Within r2SCAN+rVV10, an Ag interstitial defect in Mg₂₂SnTe₂₄ (magnesium tin telluride) (P1, #1) (remark: may include the filling of a band) is found to have an interstitial silver binding energy of 0.37 eV.
The (10-14) surface plane of La₂Pd₆Si (lanthanum palladium silicide) (R-3m, #166) was studied in r²SCAN, where its surface formation energy equals 1.32 J/m2.
The (115) surface plane of Hf-Ag-Ga compound Hf₇AgGa₂ (P4/mmm, #123) was studied in r²SCAN, where its surface formation energy equals 1.81 J/m2.
Ag6 O8 S1 Si1 (I4₁/amd, #141) was studied in r²SCAN, where its G-modulus equals 23 GPa and its Young's modulus equals 64 GPa.
Within r²SCAN, Be2 Po1 Te1 (I-42d, #122) is found to have a r2SCAN electronic dielectric constant of 7.60.
The (120) surface plane of Al2 C1 O1 (Pna2₁, #33) was studied in r²SCAN, where its surface formation energy equals 1.91 J/m2.
Zn₂AuAlSe₄ (zinc gold aluminum selenide) (R-3m, #166) was studied in r²SCAN, where its computed band gap equals 1.53 eV.
A H interstitial defect in AlNbO₃ (aluminum niobium oxide) (Cm, #8) was studied in the study of a defect (r2SCAN, against HSE06's band edges), where its E_f(defect) at E_F = (E_V + E_C)/2 for the most favorable chemical potentials equals 2.06 eV.
the Ta-Ru compound TaRu₃ (Pm-3m, #221) was studied in r²SCAN, where its computed band gap equals 0.00 eV.
A neutral O vacancy in B2 O6 Zn3 (P-1, #2) (O-rich) was studied in HSE, where its energy of formation equals 5.11 eV.
Cu3SbS3 (P212121) was studied in HSE, where its computed band gap equals 1.98 eV. Experimentally, Cu3SbS3 (phase not stated) has a band gap of 1.83 eV (approximate value).
Within G₀W₀@r2SCAN, before the exciton, Sn2O3 (R-3) is found to have a computed G₀W₀ quasiparticle gap (excitonic effects neglected) of 4.01 eV.
Within r²SCAN, the Ir-Hg-Pb-Sn compound Ir₅HgPb₂Sn₄ (P-3m1, #164) is found to have a ρ of 13.33 g/cm^3, an E_coh per atom of 4.63 eV/atom and a density of states at the Fermi energy of 0.447 per eV per atom.
the Ca-Ti-Al compound Ca₇Ti₆Al₅ (P-4m2, #115) was studied in r²SCAN (remark: the magnetic order is undecided), where its magnetization M equals 0.01 Bohr magnetons per atom.
Al1 As1 Be1 S4 Zn3 (C2, #5) was studied in r²SCAN, where its B_0 equals 78 GPa.
AlTi7N8 (Fm-3m) was studied in r²SCAN, where its B_0 equals 293 GPa.
Within r²SCAN, BaSc₂Te₄ (barium scandium telluride) (Cmcm, #63) is found to have a magnetization M of 0.00 Bohr magnetons per atom.
Within r²SCAN, ZrAl₂Ge (zirconium aluminum germanide) (Pmma, #51) is found to have a ρ of 5.11 g/cm^3, a decomposition energy (negative if stable) of 120 meV/atom, an E_coh per atom of 4.58 eV/atom and a density of states at the Fermi energy of 0.34 per eV per atom.
Within r2SCAN+rVV10, Cs1 Rb1 Si1 Te3 (C2/m, #12) is found to have an atomic volume of 41.9 A^3/atom.
The (001) surface plane of Th₄Fe₄AlSi₃ (thorium iron aluminum silicide) (P4mm, #99) was studied in RPBE (remark: on the first side of (001), next to Al and Th), where its RPBE activation energy for N₂* dissociation equals 0.87 eV.
Within HSE, Ag₂GaAlO₄ (silver gallium aluminum oxide) (P-3m1, #164) is found to have a computed band gap of 2.42 eV.
The (001) surface of Nb3Te2Br4 (P-1) was studied in r2SCAN+D4, where its ionisation energy equals 4.80 eV.
Within the study of adsorption in HSE06+D4 (starting from r2SCAN's structures), the (100) surface of Cs8Mo3O12(AsO4) (P-1) is found to have a ΔE_H* (HSE06+D4) of -2.68 eV.
Within r2SCAN+rVV10, K₄CaI₆ (potassium calcium iodide) (R-3c, #167) is found to have a computed band gap of 4.38 eV.